DFT results

Formula; Symmetry; Theory; Nearest-neighbour bond length d(Hf–C) [Å]; Nearest-neighbour bond length d(Sc–C) [Å]; Nearest-neighbour bond length d(Sc–Se) [Å]; Nearest-neighbour bond length d(Hf–Se) [Å]
C2HfSc3Se2; P3m1; r²SCAN; 2.30; 2.32; 2.72; 2.75